Task: estimate the r2SCAN+SOC result for Ca2MgPd2 [Immm] (remark: not checked against measurements).
Answer: Sharvin conductance per unit area through the (111) plane 0.552 ×10¹⁵ S/m² and orientation-averaged ballistic conductance per unit area 0.523 ×10¹⁵ S/m²

Q: What does scalar-relativistic r2SCAN give for a pair of neutral Zr and I atoms in vacuum (lowest-energy state found, ratio of the interatomic potential to the unscreened nuclear repulsion) (remark: not checked against measurements; r2SCAN's free Zr atom has a configuration that isn't the lowest in CCSD(T))?
A: The screening function at r = 1.8 Å is 0.000611, the screening function at r = 2 Å is 0.000161, the screening function at r = 2.2 Å is -9.25e-05 and the screening function at r = 2.4 Å is -0.000230.

Q: What does ωB97X-D3(BJ) give for gaseous BFBr (name: bromofluoroboron)?
A: The d(B–F) is 1.303 Å, the d(B–Br) is 1.909 Å and the Br–B–F valence angle is 123 deg.

Q: What does HSE06 (partly with r2SCAN force constants) + Boltzmann transport (3- and 4-phonon and isotope scattering) give for cadmium(II) telluride (calculated under the RTA at a temperature of 300 K)?
A: The MFP below which phonons contribute 10% of the lattice thermal conductivity is 11 nm, the MFP below which phonons contribute 50% of the lattice thermal conductivity is 180 nm and the MFP below which phonons contribute 90% of the lattice thermal conductivity is 1400 nm.